Simulation summary

r2SCAN meta-GGA run on NbSiSb (P4/nmm) finished: plasma energy in r2SCAN = 2.39 eV, resistivity at 300 K of a square wire 8 nm wide in r2SCAN = 68.8 μΩ cm, phonon-limited resistivity at 77 K by Ziman's formula in r2SCAN = 2.13 μΩ cm, rise of the phonon-limited resistivity with temperature at 300 K in r2SCAN = 0.39 % per K, Drude lifetime of the electrons at 300 K in r2SCAN = 45.7 fs, ratio of the highest to the lowest resistivity by direction in r2SCAN = 1.34
r2SCAN meta-GGA run on LaRhIn₅ (P4/mmm) finished: plasma energy in r2SCAN = 4.74 eV, resistivity at 300 K of a square wire 8 nm wide in r2SCAN = 28.2 μΩ cm, phonon-limited resistivity at 77 K by Ziman's formula in r2SCAN = 2.70 μΩ cm, rise of the phonon-limited resistivity with temperature at 300 K in r2SCAN = 0.35 % per K, Drude lifetime of the electrons at 300 K in r2SCAN = 15.9 fs, ratio of the highest to the lowest resistivity by direction = 1.51
r2SCAN meta-GGA run on CuZn₃ (P6₃/mmc) finished: plasma energy in r2SCAN = 9.28 eV, resistivity at 300 K of a square wire 8 nm wide in r2SCAN = 11.5 μΩ cm, phonon-limited resistivity at 77 K by Ziman's formula in r2SCAN = 0.62 μΩ cm, rise of the phonon-limited resistivity with temperature at 300 K in r2SCAN = 0.36 % per K, Drude lifetime of the electrons at 300 K in r2SCAN = 15.3 fs, ratio of the highest to the lowest resistivity by direction = 1.06
r2SCAN meta-GGA run on Ta2MoTc (Fm-3m) finished: plasma energy in r2SCAN = 7.09 eV, resistivity at 300 K of a square wire 8 nm wide in r2SCAN = 15.6 μΩ cm, phonon-limited resistivity at 77 K by Ziman's formula in r2SCAN = 0.65 μΩ cm, rise of the phonon-limited resistivity with temperature at 300 K in r2SCAN = 0.38 % per K, Drude lifetime of the electrons at 300 K = 18.0 fs, ratio of the highest to the lowest resistivity by direction in r2SCAN = 1
r2SCAN meta-GGA run on TiGeSb (P4/nmm) finished: plasma energy in r2SCAN = 4.06 eV, resistivity at 300 K of a square wire 8 nm wide in r2SCAN = 37.6 μΩ cm, phonon-limited resistivity at 77 K by Ziman's formula in r2SCAN = 3.22 μΩ cm, rise of the phonon-limited resistivity with temperature at 300 K in r2SCAN = 0.38 % per K, Drude lifetime of the electrons at 300 K in r2SCAN = 11.8 fs, ratio of the highest to the lowest resistivity by direction in r2SCAN = 3.83
r2SCAN meta-GGA run on MgTi3N4 (Cmmm) finished: plasma energy in r2SCAN = 5.11 eV, resistivity at 300 K of a square wire 8 nm wide in r2SCAN = 37.0 μΩ cm, phonon-limited resistivity at 77 K by Ziman's formula in r2SCAN = 2.59 μΩ cm, rise of the phonon-limited resistivity with temperature at 300 K in r2SCAN = 0.437 % per K, Drude lifetime of the electrons at 300 K in r2SCAN = 6.4 fs, ratio of the highest to the lowest resistivity by direction = 1.02
r2SCAN meta-GGA run on Zr2N (P42/mnm) finished: plasma energy in r2SCAN = 3.98 eV, resistivity at 300 K of a square wire 8 nm wide in r2SCAN = 22.3 μΩ cm, phonon-limited resistivity at 77 K by Ziman's formula in r2SCAN = 2.71 μΩ cm, rise of the phonon-limited resistivity with temperature at 300 K in r2SCAN = 0.42 % per K, Drude lifetime of the electrons at 300 K in r2SCAN = 11.2 fs, ratio of the highest to the lowest resistivity by direction = 2.82
r2SCAN meta-GGA run on fluorite-type LuH2 (Fm-3m) finished: plasma energy in r2SCAN = 5.27 eV, resistivity at 300 K of a square wire 8 nm wide in r2SCAN = 23.6 μΩ cm, phonon-limited resistivity at 77 K by Ziman's formula in r2SCAN = 2.33 μΩ cm, rise of the phonon-limited resistivity with temperature at 300 K in r2SCAN = 0.40 % per K, Drude lifetime of the electrons at 300 K in r2SCAN = 12.9 fs, ratio of the highest to the lowest resistivity by direction in r2SCAN = 1
r2SCAN meta-GGA run on TaN (P-62m) finished: plasma energy in r2SCAN = 3.24 eV, resistivity at 300 K of a square wire 8 nm wide in r2SCAN = 30.8 μΩ cm, phonon-limited resistivity at 77 K by Ziman's formula in r2SCAN = 1.19 μΩ cm, rise of the phonon-limited resistivity with temperature at 300 K in r2SCAN = 0.44 % per K, Drude lifetime of the electrons at 300 K in r2SCAN = 40.5 fs, ratio of the highest to the lowest resistivity by direction = 1.05
r2SCAN meta-GGA run on SrPtAs (P6₃/mmc) finished: plasma energy in r2SCAN = 4.79 eV, resistivity at 300 K of a square wire 8 nm wide in r2SCAN = 41.4 μΩ cm, phonon-limited resistivity at 77 K by Ziman's formula in r2SCAN = 10.25 μΩ cm, rise of the phonon-limited resistivity with temperature at 300 K in r2SCAN = 0.34 % per K, Drude lifetime of the electrons at 300 K in r2SCAN = 4.4 fs, ratio of the highest to the lowest resistivity by direction = 14.22
r2SCAN meta-GGA run on ZrRuAs (P-62m) finished: plasma energy in r2SCAN = 2.89 eV, resistivity at 300 K of a square wire 8 nm wide in r2SCAN = 110.8 μΩ cm, phonon-limited resistivity at 77 K by Ziman's formula in r2SCAN = 45.04 μΩ cm, rise of the phonon-limited resistivity with temperature at 300 K in r2SCAN = 0.35 % per K, Drude lifetime of the electrons at 300 K in r2SCAN = 2.5 fs, ratio of the highest to the lowest resistivity by direction = 5.38
r2SCAN meta-GGA run on SrPd₂Al₃ (P6/mmm) finished: plasma energy in r2SCAN = 5.48 eV, resistivity at 300 K of a square wire 8 nm wide in r2SCAN = 25.3 μΩ cm, phonon-limited resistivity at 77 K by Ziman's formula in r2SCAN = 3.16 μΩ cm, rise of the phonon-limited resistivity with temperature at 300 K = 0.363 % per K, Drude lifetime of the electrons at 300 K in r2SCAN = 8.4 fs, ratio of the highest to the lowest resistivity by direction in r2SCAN = 1.53